Computed values

r²SCAN gives Al3CoHf3Ge2 (space group P-62m, hexagonal) a Hf 5d PDOS at EF (states/eV/Hf atom) of 0.70, a Co 3d PDOS at EF (states/eV/Co atom) of 0.48, an Al 3p PDOS at EF (states/eV/Al atom) of 0.11, a Ge 4s PDOS at EF (states/eV/Ge atom) of 0.007 and a Ge 4p PDOS at EF (states/eV/Ge atom) of 0.058. r²SCAN predicts that CuSrBaSi3 (space group Fmmm, orthorhombic) has a Ba 5d PDOS at EF (states/eV/Ba atom) of 0.15, a Sr 4d PDOS at EF (states/eV/Sr atom) of 0.18, a Cu 3d PDOS at EF (states/eV/Cu atom) of 0.039 and a Si 3p PDOS at EF (states/eV/Si atom) of 0.15. r²SCAN gives Ga16Co3Ho4 (space group P4/mmm, tetragonal) a Ho 5d PDOS at EF (states/eV/Ho atom) of 0.18, a Co 3d PDOS at EF (states/eV/Co atom) of 0.31, a Ga 4s PDOS at EF (states/eV/Ga atom) of 0.019 and a Ga 4p PDOS at EF (states/eV/Ga atom) of 0.11. r2SCAN+rVV10 gives TaTiSe (space group P4/nmm, tetragonal) a Ti 3d PDOS at EF (states/eV/Ti atom) of 0.82, a Ta 5d PDOS at EF (states/eV/Ta atom) of 0.59 and a Se 4p PDOS at EF (states/eV/Se atom) of 0.090. r2SCAN+rVV10 gives Y6Sb5S (space group C2/m, monoclinic) an Y 4d PDOS at EF (states/eV/Y atom) of 0.30, a Sb 5s PDOS at EF (states/eV/Sb atom) of 0.001, a Sb 5p PDOS at EF (states/eV/Sb atom) of 0.064 and a S 3p PDOS at EF (states/eV/S atom) of 0.031. r²SCAN gives NiMgLa (space group P-62m, hexagonal) a La 5d PDOS at EF (states/eV/La atom) of 1.13, a La 4f PDOS at EF (states/eV/La atom) of 0.13 and a Ni 3d PDOS at EF (states/eV/Ni atom) of 0.37. r²SCAN predicts that Y4AsPS2 (space group P2/m, monoclinic) has an Y 4d PDOS at EF (states/eV/Y atom) of 0.53, an As 4s PDOS at EF (states/eV/As atom) of 0.003, an As 4p PDOS at EF (states/eV/As atom) of 0.086, a P 3p PDOS at EF (states/eV/P atom) of 0.070 and a S 3p PDOS at EF (states/eV/S atom) of 0.070. r²SCAN predicts that Ni2SmSi2 (space group I4/mmm, tetragonal) has a Sm 5d PDOS at EF (states/eV/Sm atom) of 0.67, a Ni 3d PDOS at EF (states/eV/Ni atom) of 0.73 and a Si 3p PDOS at EF (states/eV/Si atom) of 0.32. r²SCAN gives Ni2RuInC (space group P4/mmm) a Ni 3d PDOS at EF (states/eV/Ni atom) of 0.49, a Ru 4d PDOS at EF (states/eV/Ru atom) of 0.83, an In 5s PDOS at EF (states/eV/In atom) of 0.008, an In 5p PDOS at EF (states/eV/In atom) of 0.19 and a C 2p PDOS at EF (states/eV/C atom) of 0.24. r²SCAN gives Al3Ca (space group Pmmn, orthorhombic) a Ca 3d PDOS at EF (states/eV/Ca atom) of 0.37 and an Al 3p PDOS at EF (states/eV/Al atom) of 0.26. r²SCAN predicts that Hf3Zn4Ga2 (space group C2/m) has a Hf 5d PDOS at EF (states/eV/Hf atom) of 0.76, a Zn 3d PDOS at EF (states/eV/Zn atom) of 0.016, a Ga 4s PDOS at EF (states/eV/Ga atom) of 0.007 and a Ga 4p PDOS at EF (states/eV/Ga atom) of 0.13. r²SCAN gives Al8Pt (space group I4/mmm, tetragonal) a Pt 5d PDOS at EF (states/eV/Pt atom) of 0.26 and an Al 3p PDOS at EF (states/eV/Al atom) of 0.27. r²SCAN gives NiPt15Zn4 (space group P4/mmm) a Ni 3d PDOS at EF (states/eV/Ni atom) of 1.85, a Pt 5d PDOS at EF (states/eV/Pt atom) of 0.87 and a Zn 3d PDOS at EF (states/eV/Zn atom) of 0.015. r²SCAN gives Rh9WTi2 (space group P4/mmm, tetragonal) a Ti 3d PDOS at EF (states/eV/Ti atom) of 0.34, a W 5d PDOS at EF (states/eV/W atom) of 0.33 and a Rh 4d PDOS at EF (states/eV/Rh atom) of 0.50. r2SCAN+rVV10 gives ScAgKTe3 (space group P21/m, monoclinic) an Ag 4d PDOS at EF (states/eV/Ag atom) of 0.12, a Sc 3d PDOS at EF (states/eV/Sc atom) of 0.12, a Te 5s PDOS at EF (states/eV/Te atom) of 0.005 and a Te 5p PDOS at EF (states/eV/Te atom) of 0.48. r²SCAN gives β-Sr2GeN2 a Sr 4d PDOS at EF (states/eV/Sr atom) of 0.026, a Ge 4s PDOS at EF (states/eV/Ge atom) of 0.016, a Ge 4p PDOS at EF (states/eV/Ge atom) of 0.057 and a N 2p PDOS at EF (states/eV/N atom) of 0.050. r²SCAN gives Cu2Ni2Ca3Sb4 (space group P-3m1, trigonal) a Ca 3d PDOS at EF (states/eV/Ca atom) of 0.32, a Ni 3d PDOS at EF (states/eV/Ni atom) of 0.88, a Cu 3d PDOS at EF (states/eV/Cu atom) of 0.074, a Sb 5s PDOS at EF (states/eV/Sb atom) of 0.019 and a Sb 5p PDOS at EF (states/eV/Sb atom) of 0.43. r²SCAN gives Pd6Ba2SbAs (space group R-3m, rhombohedral) a Ba 5d PDOS at EF (states/eV/Ba atom) of 0.35, a Pd 4d PDOS at EF (states/eV/Pd atom) of 0.37, a Sb 5s PDOS at EF (states/eV/Sb atom) of 0.033, a Sb 5p PDOS at EF (states/eV/Sb atom) of 0.99, an As 4s PDOS at EF (states/eV/As atom) of 0.059 and an As 4p PDOS at EF (states/eV/As atom) of 0.39. r²SCAN predicts that Ba8PtAg2Au (space group P2/m) has a Ba 5d PDOS at EF (states/eV/Ba atom) of 0.81, a Pt 5d PDOS at EF (states/eV/Pt atom) of 0.055, an Ag 4d PDOS at EF (states/eV/Ag atom) of 0.018 and an Au 5d PDOS at EF (states/eV/Au atom) of 0.021. r²SCAN predicts that Al3LaSi2 (space group P6/mmm, hexagonal) has a La 5d PDOS at EF (states/eV/La atom) of 0.57, a La 4f PDOS at EF (states/eV/La atom) of 0.18, an Al 3p PDOS at EF (states/eV/Al atom) of 0.17 and a Si 3p PDOS at EF (states/eV/Si atom) of 0.51. r²SCAN gives NbCrCo (space group Imma) a Nb 4d PDOS at EF (states/eV/Nb atom) of 1.04, a Cr 3d PDOS at EF (states/eV/Cr atom) of 0.87 and a Co 3d PDOS at EF (states/eV/Co atom) of 0.75. r²SCAN gives Li4AlRhO6 (space group C2) an Al 3p PDOS at EF (states/eV/Al atom) of 0.009, a Rh 4d PDOS at EF (states/eV/Rh atom) of 1.14 and an O 2p PDOS at EF (states/eV/O atom) of 0.17. r²SCAN gives Al2Pd5U (space group I4/mmm, tetragonal) a U 6d PDOS at EF (states/eV/U atom) of 0.25, a U 5f PDOS at EF (states/eV/U atom) of 2.92, a Pd 4d PDOS at EF (states/eV/Pd atom) of 0.19 and an Al 3p PDOS at EF (states/eV/Al atom) of 0.25. r2SCAN+U predicts that V11NiO18 (space group P1, triclinic) has a Ni 3d PDOS at EF (states/eV/Ni atom) of 0.034, a V 3d PDOS at EF (states/eV/V atom) of 0.47 and an O 2p PDOS at EF (states/eV/O atom) of 0.089.